## Ag-Cu-Al compound AgCu₂Al (I4/mmm)
PBEsol results
direction-averaged ρλ: 7.664 10⁻¹⁶ Ω m²
ρ0λ within the basal plane: 7.382 10⁻¹⁶ Ω m²
bulk resistivity × MFP, c direction: 8.298 10⁻¹⁶ Ω m²
Poisson's ratio νH in the Hill approximation: 0.368

## V-Ta-Nb compound VTaNb (P3m1)
PBEsol results
direction-averaged ρλ: 5.507 10⁻¹⁶ Ω m²
ρ0λ within the basal plane: 5.768 10⁻¹⁶ Ω m²
bulk resistivity × MFP, c direction: 5.051 10⁻¹⁶ Ω m²
Poisson's ratio νH in the Hill approximation: 0.388
polycrystalline longitudinal elastic wave velocity vl: 4.758 km/s
polycrystalline transverse sound velocity: 2.032 km/s

## TiPtRu2 (P4/mmm)
SOGGA results
direction-averaged ρλ: 5.889 10⁻¹⁶ Ω m²
ρ0λ within the basal plane: 5.683 10⁻¹⁶ Ω m²
bulk resistivity × MFP, c direction: 6.349 10⁻¹⁶ Ω m²
Poisson's ratio νH in the Hill approximation: 0.276
polycrystalline longitudinal elastic wave velocity vl: 6.062 km/s
polycrystalline transverse sound velocity: 3.373 km/s

## MgZr2Zn (P4mm)
PBEsol results
direction-averaged ρλ: 13.06 10⁻¹⁶ Ω m²
ρ0λ within the basal plane: 10.44 10⁻¹⁶ Ω m²
bulk resistivity × MFP, c direction: 26.25 10⁻¹⁶ Ω m²
Poisson's ratio νH in the Hill approximation: 0.291
polycrystalline longitudinal elastic wave velocity vl: 4.734 km/s
polycrystalline transverse sound velocity: 2.570 km/s

## Sr2MgZn (P4mm)
PBEsol results
direction-averaged ρλ: 20.28 10⁻¹⁶ Ω m²
ρ0λ within the basal plane: 21.02 10⁻¹⁶ Ω m²
bulk resistivity × MFP, c direction: 18.94 10⁻¹⁶ Ω m²
Poisson's ratio νH in the Hill approximation: 0.288
polycrystalline longitudinal elastic wave velocity vl: 3.266 km/s
polycrystalline transverse sound velocity: 1.783 km/s

## YZrPSe (R3m)
PBEsol results
direction-averaged ρλ: 41.19 10⁻¹⁶ Ω m²
ρ0λ within the basal plane: 33.63 10⁻¹⁶ Ω m²
bulk resistivity × MFP, c direction: 74.76 10⁻¹⁶ Ω m²
Poisson's ratio νH in the Hill approximation: 0.268
polycrystalline longitudinal elastic wave velocity vl: 5.574 km/s
polycrystalline transverse sound velocity: 3.138 km/s

## W-Ru-Pd compound WRu₂Pd (P4/mmm)
PBEsol results
direction-averaged ρλ: 9.477 10⁻¹⁶ Ω m²
ρ0λ within the basal plane: 8.755 10⁻¹⁶ Ω m²
bulk resistivity × MFP, c direction: 11.35 10⁻¹⁶ Ω m²
Poisson's ratio νH in the Hill approximation: 0.260
polycrystalline longitudinal elastic wave velocity vl: 6.192 km/s
polycrystalline transverse sound velocity: 3.527 km/s

## Ti-Cu-Al compound TiCuAl₂ (P4/mmm)
PBEsol results
direction-averaged ρλ: 13.09 10⁻¹⁶ Ω m²
ρ0λ within the basal plane: 15.66 10⁻¹⁶ Ω m²
bulk resistivity × MFP, c direction: 9.853 10⁻¹⁶ Ω m²
Poisson's ratio νH in the Hill approximation: 0.235
polycrystalline longitudinal elastic wave velocity vl: 6.985 km/s
polycrystalline transverse sound velocity: 4.111 km/s

## Y-Sc-Cd compound YScCd (I4mm)
PBEsol results
direction-averaged ρλ: 12.78 10⁻¹⁶ Ω m²
ρ0λ within the basal plane: 10.26 10⁻¹⁶ Ω m²
bulk resistivity × MFP, c direction: 25.12 10⁻¹⁶ Ω m²
Poisson's ratio νH in the Hill approximation: 0.347
polycrystalline longitudinal elastic wave velocity vl: 3.817 km/s
polycrystalline transverse sound velocity: 1.846 km/s

## Zr₂CO (R3̄m)
PBEsol results
direction-averaged ρλ: 11.45 10⁻¹⁶ Ω m²
ρ0λ within the basal plane: 9.056 10⁻¹⁶ Ω m²
bulk resistivity × MFP, c direction: 24.33 10⁻¹⁶ Ω m²
Poisson's ratio νH in the Hill approximation: 0.263
polycrystalline longitudinal elastic wave velocity vl: 7.304 km/s
polycrystalline transverse sound velocity: 4.144 km/s

## Lu₂SbTe (R3m)
PBEsol results
direction-averaged ρλ: 21.58 10⁻¹⁶ Ω m²
ρ0λ within the basal plane: 17.04 10⁻¹⁶ Ω m²
bulk resistivity × MFP, c direction: 46.22 10⁻¹⁶ Ω m²
Poisson's ratio νH in the Hill approximation: 0.269
polycrystalline longitudinal elastic wave velocity vl: 3.560 km/s
polycrystalline transverse sound velocity: 2.001 km/s

## HfZn2Sb (I-4m2)
PBEsol results
direction-averaged ρλ: 16.44 10⁻¹⁶ Ω m²
ρ0λ within the basal plane: 14.53 10⁻¹⁶ Ω m²
bulk resistivity × MFP, c direction: 22.30 10⁻¹⁶ Ω m²
Poisson's ratio νH in the Hill approximation: 0.250
polycrystalline longitudinal elastic wave velocity vl: 4.376 km/s
polycrystalline transverse sound velocity: 2.525 km/s

## Sr2MgCu (P4mm)
PBEsol results
direction-averaged ρλ: 19.91 10⁻¹⁶ Ω m²
ρ0λ within the basal plane: 22.28 10⁻¹⁶ Ω m²
bulk resistivity × MFP, c direction: 16.41 10⁻¹⁶ Ω m²
Poisson's ratio νH in the Hill approximation: 0.255
polycrystalline longitudinal elastic wave velocity vl: 3.460 km/s
polycrystalline transverse sound velocity: 1.984 km/s

## Ta-Rh-Ru compound TaRh₂Ru (P4/mmm)
PBEsol results
direction-averaged ρλ: 7.147 10⁻¹⁶ Ω m²
ρ0λ within the basal plane: 7.639 10⁻¹⁶ Ω m²
bulk resistivity × MFP, c direction: 6.333 10⁻¹⁶ Ω m²
Poisson's ratio νH in the Hill approximation: 0.267
polycrystalline longitudinal elastic wave velocity vl: 6.031 km/s
polycrystalline transverse sound velocity: 3.402 km/s

## Ba-Cu-Ga compound BaCuGa₂ (R3̄m)
PBEsol results
direction-averaged ρλ: 12.08 10⁻¹⁶ Ω m²
ρ0λ within the basal plane: 10.62 10⁻¹⁶ Ω m²
bulk resistivity × MFP, c direction: 16.66 10⁻¹⁶ Ω m²
Poisson's ratio νH in the Hill approximation: 0.274
polycrystalline longitudinal elastic wave velocity vl: 3.818 km/s
polycrystalline transverse sound velocity: 2.129 km/s

## IrCu3 (I4/mmm)
PBEsol results
direction-averaged ρλ: 12.62 10⁻¹⁶ Ω m²
ρ0λ within the basal plane: 10.47 10⁻¹⁶ Ω m²
bulk resistivity × MFP, c direction: 21.42 10⁻¹⁶ Ω m²
Poisson's ratio νH in the Hill approximation: 0.367
polycrystalline longitudinal elastic wave velocity vl: 4.783 km/s
polycrystalline transverse sound velocity: 2.193 km/s